## a-HfO2/a-InGaZnO4 stack, Ga atom (bonded to 5 O at 1.88 to 2.05 Å; 2.4 Å from the defect's centre; 2.6 Å into the amorphous InGaZnO4 from the interface) at an O vacancy (charge +2; 0.9 Å into the amorphous InGaZnO4 from the interface) in a stack
HSE06 results
remark: one small model of the interface; includes a wider rearrangement of the stack
q_Ga (IAO, ground state): 0.98 e

## Al2O3 on the cation-terminated In0.5Ga0.5As(001) surface, Ga atom (bonded to 2 O at 1.84 to 1.85 Å and 2 As at 2.42 to 2.46 Å; 1.9 Å from the defect's centre; 0.9 Å into the In0.5Ga0.5As from the interface) at an O vacancy (charge +2; at the interface) in a stack
HSE06 results
remark: one small model of the interface; the alloy is an ordered stand-in
q_Ga (IAO, ground state): 0.63 e

## Al2O3 layer on the (0001) surface of GaN, Ga atom (bonded to 3 N at 1.93 to 1.97 Å; 1.9 Å from the defect's centre; 1.7 Å into the GaN from the interface at the N face (000-1) of GaN) at an N vacancy (charge +1; 0.9 Å into the GaN from the interface at the N face (000-1) of GaN) in a stack
HSE06 results
remark: one small model of the interface; the glass has partly ordered
q_Ga (IAO, ground state): 0.65 e

## SiO2/GaN stack with interfaces on the polar GaN faces, Ga atom (bonded to 2 O at 1.78 to 2.04 Å and 2 N at 1.91 to 1.92 Å; 2.0 Å from the defect's centre; 0.7 Å into the GaN from the interface at the Ga face (0001) of GaN) at an N vacancy (charge 0; spin moment 1 μB; 1.3 Å into the GaN from the interface at the Ga face (0001) of GaN) in a stack
HSE06 results
remark: one small model of the interface; atoms move off their sites
q_Ga (IAO, ground state): 0.99 e

## a-Al2O3/a-InGaZnO4 stack, Ga atom (bonded to 4 O at 1.80 to 1.89 Å; 1.2 Å from the defect's centre; 0.8 Å into the amorphous InGaZnO4 from the interface) at an O vacancy with added 2 H (charge +4; 1.9 Å into the amorphous InGaZnO4 from the interface) in a stack
HSE06 results
remark: one small model of the interface; includes a wider rearrangement of the stack; atoms move off their sites; the passivant doesn't stay bonded at the defect
q_Ga (IAO, ground state): 1.19 e

## a-SiO2/a-InGaZnO4 stack, Ga atom (bonded to 4 O at 1.81 to 2.00 Å; 2.6 Å from the defect's centre; 4.6 Å into the amorphous InGaZnO4 from the interface) at a Ga vacancy with added 2 H (charge +1; 2.1 Å into the amorphous InGaZnO4 from the interface) in a stack
HSE06 results
remark: one small model of the interface; includes a wider rearrangement of the stack; an unsure alignment; atoms move off their sites
q_Ga (IAO, ground state): 1.12 e

## Si3N4 on the polar faces of GaN, Ga atom (bonded to 4 N at 1.92 to 1.93 Å; 1.9 Å from the defect's centre; 1.5 Å into the GaN from the interface at the N face (000-1) of GaN) at an N dangling bond (backed by three Ga) (charge 0; spin moment 1 μB; 1.0 Å into the GaN from the interface at the N face (000-1) of GaN) in a stack
HSE06 results
remark: one small model of the interface
q_Ga (IAO, ground state): 0.85 e

## Si3N4/Al0.25Ga0.75N stack with interfaces on the polar Al0.25Ga0.75N faces, Ga atom (bonded to 3 N at 1.87 Å; 2.4 Å from the defect's centre; 5.7 Å into the Al0.25Ga0.75N from the interface at the metal face (0001) of Al0.25Ga0.75N) at an N vacancy (charge +3; 5.8 Å into the Al0.25Ga0.75N from the interface at the N face (000-1) of Al0.25Ga0.75N) in a stack
HSE06 results
remark: one small model of the interface
q_Ga (IAO, ground state): 0.89 e

## SiO2 on the polar faces of Al0.25Ga0.75N, Ga atom (bonded to 1 H at 1.88 Å and 4 N at 1.97 to 2.02 Å; bonded to the added H; 3.9 Å into the Al0.25Ga0.75N from the interface at the N face (000-1) of Al0.25Ga0.75N) at interstitial H (charge -1; 4.5 Å into the Al0.25Ga0.75N from the interface at the N face (000-1) of Al0.25Ga0.75N) in a stack
HSE06 results
remark: one small model of the interface
q_Ga (IAO, ground state): 0.82 e